Mg2Ti(CN2)N2 (space group C2/m) by r2SCAN+rVV10 => volume 10 Å³ per atom
cubic Cu4MgY (space group F-43m) by r2SCAN meta-GGA => density 6.62 g/cm³, energy above competing phases -33 meV/atom, cohesive energy 3.79 eV/atom, states at Fermi level 0.39 per eV per atom
berdesinskiite (V2TiO5) by r2SCAN+U => density 4.54 g/cm³; vs experimental value: density = 4.536 g/cm³ (berdesinskiite, from X-ray cell)
tetragonal Ga2TeSe2 (space group I41md) by r2SCAN+rVV10 => magnetic moment 0.0 μB per atom
Tc5RuSb (space group P4/mmm) by r2SCAN meta-GGA => density 10.34 g/cm³, energy above competing phases 313 meV/atom, cohesive energy 5.50 eV/atom, states at Fermi level 0.96 per eV per atom
monoclinic TaYSrBaO6 (space group Pc) by r2SCAN meta-GGA => volume 15 Å³ per atom
monoclinic Mn2MgN2 (space group C2/m) by r2SCAN meta-GGA => magnetic moment 0.0 μB per atom
SrGa2GeSiO8 (space group P21/c) by r2SCAN meta-GGA => volume 14 Å³ per atom